| compound | case | theory | remark | ⟨ICOHP⟩ of Br–Cu bonds, added Br bound to 4 Cu [eV] | ICOBI bond index of the Br–Cu bonds, averaged over added Br with Cu coordination number 4 |
|---|---|---|---|---|---|
| initially clean Cu(100) after adsorption of 1.0 Br atoms per nm² | 1.01 nm² supercell | r2SCAN+rVV10 | from a provisional projection | -0.90 | 0.13 |